Computed values

At the r2SCAN-L level, a neutral S_W center (6-fold site) in a sheet of STeW (cell size N_atoms = 36) shows an electron affinity (EA) of 4.17 eV.
According to DFT-r2SCAN, Au2In6Sn (P-3m1) has a unit-cell parameter a of 4.675 Å and a c-axis length of 12.24 Å.